First-principles data

When a two-dimensional crystal of TaSnSe4 (P2/m, monoclinic) (layer count 1) is calculated with PBE+D3(BJ), the electron work function is 5.3 eV.
When WTi3Se5S3 (P3m1, trigonal) is calculated with rVV10, the electronic DOS in a window of about ±0.4 eV centered on the Fermi energy is 0.357 states/eV per atom.